Calculated properties

[r2SCAN] Ca2Ga3Al5 [Ibam]: average interband ε₂ between 800 and 2500 nm = 27
[r2SCAN] MgHfZr2N [P4/mmm]: average interband ε₂ between 800 and 2500 nm = 26
[r2SCAN] Hf3Rh4Si4 [Immm]: average interband ε₂ between 800 and 2500 nm = 22
[r2SCAN] Ba3Ag4Ge4 [Immm]: average interband ε₂ between 800 and 2500 nm = 21
[r2SCAN] LaPdAu2 [Cmcm]: average interband ε₂ between 800 and 2500 nm = 31
[r2SCAN] BaAuInSn2 [Imm2]: average interband ε₂ between 800 and 2500 nm = 27
[r2SCAN] LaMg2Sn [P4/mmm]: average interband ε₂ between 800 and 2500 nm = 23
[r2SCAN] Sc4Ru5Al [P4/mmm]: average interband ε₂ between 800 and 2500 nm = 19
[r2SCAN] Mn2NbAl [P4/mmm]: average interband ε₂ between 800 and 2500 nm = 30
[r2SCAN] CaCuAl3 [I4mm]: average interband ε₂ between 800 and 2500 nm = 22
[r2SCAN] Mg3AgZn8 [R3m]: average interband ε₂ between 800 and 2500 nm = 55
[r2SCAN] Ca2AgGa3Al4 [P-4m2]: average interband ε₂ between 800 and 2500 nm = 26
[r2SCAN] LaRhAg2 [I4/mmm]: average interband ε₂ between 800 and 2500 nm = 14
[r2SCAN] LaPdSi3 [P2/m]: average interband ε₂ between 800 and 2500 nm = 27
[r2SCAN] Ag2Au4Zn5 [P2/m]: average interband ε₂ between 800 and 2500 nm = 57
[r2SCAN] Cr4GaC2As [P-6m2]: average interband ε₂ between 800 and 2500 nm = 28
[r2SCAN] LaPd2BiAs [P4/nmm]: average interband ε₂ between 800 and 2500 nm = 33
[r2SCAN] Ti3Al4C6 [R-3m]: average interband ε₂ between 800 and 2500 nm = 15
[r2SCAN] Ti4ZnC2As [P-6m2]: average interband ε₂ between 800 and 2500 nm = 36
[r2SCAN] La2TiIr4Ge3 [P-4m2]: average interband ε₂ between 800 and 2500 nm = 27
[r2SCAN] Ag2CuInSe4 [I-42m]: average interband ε₂ between 800 and 2500 nm = 17
[r2SCAN] Fe2PtCu [I4/mmm]: average interband ε₂ between 800 and 2500 nm = 34
[r2SCAN] Ca2Co12P7 [P-6]: average interband ε₂ between 800 and 2500 nm = 36
[r2SCAN] Er2RuIn [P4/mmm]: average interband ε₂ between 800 and 2500 nm = 22